Calculated properties

HSE06 on r2SCAN geometries gives an O atom (bonded to 2 In and 1 Zn; 3.45 Å from the defect) at an O vacancy with one H 3.5 Å away (charge -1; as H on metal; the missing O was bonded to 1 In and 3 Zn; the metals nearest to the vacant site are In at 1.6 Å, In at 1.8 Å, Zn at 2.0 Å, Zn at 3.6 Å and In at 3.9 Å) in amorphous InGaZnO<sub>4</sub> cooled from the melt at 270 K/ps (remark: such values missed their lab check; a learned potential made the glass; metals trap two of the electrons, and in HSE06 such forms are almost never as stable as charge +1; includes a lasting rearrangement of the glass) a C_Q(¹⁷O) of 3.80 MHz.
r2SCAN predicts that the (H<sub>i</sub> + O<sub>Se</sub>) complex in 2H-tungsten diselenide (2H polytype, at the measured lattice, charge 0, C3v symmetry, local vibrational mode: the 4th highest of 4, 2-fold degenerate) has a fraction of the mode's kinetic energy localized on the defect's O atom of 0.77, a fraction of the mode's kinetic energy localized on the defect's H atom of 0.15, a kinetic energy fraction of the mode localized on the larger contributor of the 2 W neighbors at 2.19 Å from the defect O of 0.02 and a kinetic energy fraction of the mode localized on the smaller contributor of the 2 W neighbors at 2.19 Å from the defect O of 0.02.
RPBE predicts that Re diffusion along the Rh(111)/Al-terminated α-Al<sub>2</sub>O<sub>3</sub>(0001) coincidence interface (matched at 3:1 surface cells, rotated by 30°, Al2O3 strained by -2.2% and -2.2%) (remark: the same calculation in r2SCAN missed its lab check; an idealized interface; not relaxed in its magnetic state; the cell's two interfaces act on each other across the thin layer) has a change in diffusion activation energy from bulk to boundary (direction of lowest activation energy) of -0.71 eV and an activation energy in the easiest direction minus the bulk value, plus the segregation energy of -0.96 eV.
r2SCAN+rVV10 predicts that a shorted capacitor of polar (Pca21) Hf0.5Zr0.5O2 (001) between TiC(110) electrodes (8 cation planes thick, ordered alloy, rock-salt TiC strained to fit the film, single domain, polarization counted from cubic fluorite, planes counted from the interface that the polarization points away from) (remark: not checked against measurements; an electrode reconstructed; an interface reacted) has an average atoms-in-molecules (AIM) charge per cation in cation layer 1 of 2.54 e, an average atoms-in-molecules (AIM) charge per cation in cation layer 2 of 2.66 e, an average atoms-in-molecules (AIM) charge per cation in cation layer 3 of 2.67 e, an average atoms-in-molecules (AIM) charge per cation in cation layer 4 of 2.67 e, an average atoms-in-molecules (AIM) charge per cation in cation layer 5 of 2.67 e and an average atoms-in-molecules (AIM) charge per cation in cation layer 6 of 2.66 e.
HSE06 on r2SCAN geometries predicts that an O atom (bonded to 3 Ga at 1.84 to 1.96 Å) (the higher in coupling of 2 such) in amorphous Ga<sub>2</sub>O<sub>3</sub> (defect-free, quenched sample 6) (remark: such values missed their lab check; a learned potential made the glass) has a C_Q(¹⁷O) of 6.18 MHz.
r2SCAN+rVV10 + harmonic transition-state theory on rescaled r2SCAN geometries and vibrations predicts that P migration by the interstitial mechanism in IrO2 [P42/mnm] (in the fastest direction, along [001], under 1 bar each of PH3 and H2, as if the solution stayed dilute and no compound formed) (remark: not checked against measurements; one saddle of the network is mostly a move of host atoms, with an assumed prefactor; reaching this path from the most stable site may cost more) has a base-10 logarithm of the permeability in atoms per meter per second at 100 °C of -29.2, a base-10 logarithm of the permeability in atoms per meter per second at 400 °C of -6.1 and a base-10 logarithm of the permeability in atoms per meter per second at 800 °C of 4.8.
rev-vdW-DF2 gives AlH3(N(CH3)3) adsorbed on Mo(110) precovered with 3.6 N(CH3)2 per nm² (1.12 nm² cell) (remark: this method missed its lab check on clean surfaces; the layer rearranges into a higher form than its reference, and a lower one may exist; it may split as it lands) an adsorbate binding energy (negative = attractive) of -2.25 eV.
collision theory for hard spheres 5 Å across gives the gas-phase oxidative addition Rh(EtCp) + HI → RhH(EtCp)I (remark: not checked against measurements; no saddle was found, and the real rate may be far lower; needs a change of spin, so may be far slower; may be far slower at low pressure) a log10 of the upper-bound rate coefficient in cm³/(molecule·s) at the high-pressure limit (HPL) for the singlet route at 100 °C of -9.6, a log10 of the upper-bound rate coefficient in cm³/(molecule·s) at the high-pressure limit (HPL) for the singlet route at 200 °C of -9.5, a log10 of the upper-bound rate coefficient in cm³/(molecule·s) at the high-pressure limit (HPL) for the singlet route at 300 °C of -9.5 and a log10 of the upper-bound rate coefficient in cm³/(molecule·s) at the high-pressure limit (HPL) for the singlet route at 400 °C of -9.5.